compound	space group	case	functional	remark	result
monoclinic HfO2	P21/c	Sn on Hf's site next to W on Hf's site, charge -2, spin 1, about C1 symmetry, nucleus: Sn with 4 O at 2.16 to 2.47 Å, part of the defect, 3.25 Å from the atom with the most spin	HSE06 hybrid DFT	the isotropic part lacks core polarization	isotropic ¹¹⁹Sn hyperfine coupling constant A_iso 16.8 MHz; anisotropic ¹¹⁹Sn hyperfine coupling constant b (A∥ = a + 2b) -3.98 MHz
initially bare Au(100), after adsorbing 8.9 I per nm²	-	1.34 nm² cell	r²SCAN+rVV10	a rebuilt layer, which a real surface needn't reach; from a provisional projection	average I–Au ICOHP of added I bonded to 2 Au -1.54 eV; avg. I-Au bond order from ICOBI, added I on 2 Au 0.29
reaction of Rh(hfac)(CO)₂ with AlCl₃ in the gas phase to give RhCl(CO)₂ and Al(hfac)Cl₂	-	hfac: hexafluoroacetylacetonate	transition-state theory with Eckart tunneling on PW6B95-D3(BJ)//ωB97X-D3(BJ)	not checked against measurements; in ωB97M-V at 300 °C it's limited by collisions, so only an upper bound; overstated, as the saddle lies below the reactants; the pair may be trapped as a complex	log10 of the bimolecular rate constant in cm³/(molecule·s) at 100 °C (high-pressure limit) -9.7; log10 of the bimolecular rate constant in cm³/(molecule·s) at 200 °C (high-pressure limit) -9.6; log10 of the bimolecular rate constant in cm³/(molecule·s) at 300 °C (high-pressure limit) -9.8; log10 of the bimolecular rate constant in cm³/(molecule·s) at 400 °C (high-pressure limit) -10.4
gas-phase dissociative ionization e⁻ + MoCl5(OSiMe3) → MoCl5 + OSiMe3⁺ (rearranged) + 2 e⁻	-	-	PBE0-D3(BJ)//ωB97X-D3(BJ)	not checked against measurements	thermochemical reaction threshold ΔE(0 K) 8.53 eV
zincblende indium phosphide	#216	point defect Ga_P, charge -1, spin 1/2, about C1 symmetry, nucleus: In with 1 Ga at 2.55 Å and 3 P at 2.57 to 2.62 Å, 2.55 Å from the atom with the most spin	PBEsol on HSE06 geometries	-	net unpaired spin inside the atomic Voronoi polyhedron 0.043 electrons
non-crystalline SiO₂ carrying 4.1 OH per nm² of surface	-	C atom (bonded to 3 H and N; one of 8 alike) of intact adsorbed Zr(NMe2)4, at a coverage of 0.69/nm²	HSE06 ΔSCF on r²SCAN+rVV10 geometries	not checked against measurements; one small patch, and a learned potential made the glass; the surface is metastable, as it has a lower form; at best metastable, as a reacted form is lower	shift in C 1s binding energy from C bonded to 3 H and N in gas-phase Zr(NMe2)4 (mean over 8 atoms) -0.15 eV
B atom inserted into amorphous Ta₄N	-	seeded in the largest open-volume sites and relaxed, site-averaged	PBEsol on r²SCAN geometries	the same calculation in r2SCAN missed its lab check; a learned potential made the glass; single hops understate the barrier to diffusion	lowest single-hop migration barrier 1.71 eV; saddle-point energy of the lowest-barrier hop relative to bulk B 0.42 eV
amorphous oxide with a metal composition of In:Ga:Zn = 3:2:1	-	O atom (neighbours Ga at 1.85 Å (which has 4 O), In at 2.07 Å (4 O), In at 2.22 Å (5 O); 2.97 Å from the defect) at an O vacancy holding one H (charge 0; as H on metal; the missing O was bonded to 4 In; nearest metals In at 2.1 Å, In at 2.1 Å, In at 2.1 Å, In at 2.6 Å and In at 2.9 Å)	LAK on r²SCAN geometries	not checked against measurements; a learned potential made the glass; it may ionize in a larger cell; this form is never the stable one in HSE06	isotropic ¹⁷O hyperfine constant a_iso -20.1 MHz; smallest-magnitude principal value of the ¹⁷O hyperfine tensor -10.7 MHz; intermediate-magnitude principal value of the ¹⁷O hyperfine tensor -10.8 MHz; ¹⁷O HFC tensor principal value of greatest magnitude -38.9 MHz
wz-ZnS with a cation-site Ca concentration of 33.3%	-	cell relaxed to zero stress, single Zn₃₂Ca₁₆S₄₈ SQS, lowest-energy polarization inversion path found with no imposed uniformity, 48 f.u.	r²SCAN+rVV10	not checked against measurements	ferroelectric switching energy barrier 33.0 meV per formula unit
CH₃CH₂CCHCHCHCH on Co/Si-terminated CoSi₂(110)	-	-	RPBE//rev-vdW-DF2	the same calculation in rev-vdW-DF2 missed its lab check	formation energy relative to CH₄(g) and H₂(g) 8.49 eV
bond-breaking step CH₃OH* → CH₃O* + H* on fluorine-precovered iridium (211), 12.8 F nm⁻²	-	simulation cell of 1.09 nm² in the surface plane	harmonic transition-state theory on r²SCAN+rVV10//rev-vdW-DF2	the same calculation in rev-vdW-DF2 missed its lab check on clean surfaces' barriers; the barrier may be far too high, as the path may not begin at the reactant's lowest pose	200 °C forward rate constant, log10(k/s⁻¹) -1.6; 300 °C forward rate constant, log10(k/s⁻¹) 1.0; 400 °C forward rate constant, log10(k/s⁻¹) 2.7
gas-phase formation of NbH(CH₃)₂Cl₂ and BH₂CH₃ from Nb(CH₃)₃Cl₂ and BH₃ via ligand exchange	-	-	ωB97X-D3(BJ)	-	singlet-path TS entropy at 298 K and 1 bar with respect to infinitely separated reactants -143.9 J/(mol K); zero-point energy correction to the transition-state enthalpy relative to separated reactants, singlet pathway 12.4 kJ mol⁻¹